We ran PBEsol ΔSCF on r2SCAN+rVV10 geometries on a surface Ge atom (bonded to H and 2 Ge, and to F of the adsorbate; 1.5 Å below the adsorbate-free surface's top heavy atom) beside reacted XeF2 (split into Xe (with no bond to the surface) and 2 × F (on Ge)) on Ge(100)-(2×1), with one OH and one H on each dimer, and every OH on the same side of the row (coverage 0.78 per nm²) (remark: its lab check passed, but had no case like this; a 3p hole stands in for the 3d one; other products may be lower) and found that its binding energy E_b of the germanium 3d5/2 level with respect to the vacuum level of the surface without adsorbates (calibrated to one measured line) is 34.67 eV and its ΔBE(Ge 3d5/2) vs. the substrate peak is 0.80 eV.